DFT results

WC run on cubic GaPt3 (Pm-3m), on the lattice of Pt3Pb finished: density of states within about 0.2 eV of the Fermi energy = 0.846 states/eV per atom, average band velocity magnitude at EF = 3.030 10⁵ m/s
PBEsol+SOC run on Bi3Sb2Te (P-3m1) finished: density of states within about 0.2 eV of the Fermi energy = 0.477 states/eV per atom
r²SCAN run on trigonal Mn4CdMgTe6 (P3m1) (remark: not the ground state) finished: lowest zone-center optical phonon frequency (negative if imaginary) = 20.02 cm^-1
GGA-PBEsol run on tetragonal InNiCoHf (I-4m2) finished: density of states within about 0.4 eV of the Fermi energy = 0.827 states/eV per atom, maximum site-projected spin moment = 0.000 Bohr magnetons
MS0 run on monoclinic Ga2Al2GeSb2Te (C2) finished: reciprocal of the direction-averaged inverse hole effective mass = 0.160 m0, ΔE_mix vs. I-42m Ga4GeSb2Te and I-42m Al4GeSb2Te = 0.974 meV atom⁻¹
r2SCAN+D3(BJ) run on monoclinic BiSbTe5 (Cm), -3% uniaxial strain along [010], other dimensions held finished: lowest zone-center optical phonon frequency (negative if imaginary) = 34.06 cm^-1
rVV10 run on trigonal SnZrS2Te2 (P3m1), +1.5% uniaxial strain along [11-20], other dimensions held finished: lowest zone-center optical phonon frequency (negative if imaginary) = 20.17 cm^-1
MS-B86bl run on monoclinic Au2P2Se3S (Cm) (remark: doubtful: it includes the strain energy of another functional's geometry) finished: enthalpy of formation = 0.0 eV per atom
GGA-PBEsol run on rhombohedral Sn6AuNi5 (R-3), at 12 GPa finished: lowest zone-center optical phonon frequency (negative if imaginary) = 69.51 cm^-1
B3LYP run on chalcopyrite silver indium disulfide, +1.5% shear strain between [100] and [001] (remark: without LO-TO splitting) finished: ω_max(Γ) = 315 cm^-1
HSE06 run on rhombohedral In6NP4As (R3), +2% biaxial strain in the (0001) plane finished: calculated minimum direct band gap = 0.344 eV
r²SCAN run on Ba4Tl3InP4 (Cm) finished: atomic volume = 32 Å³ per atom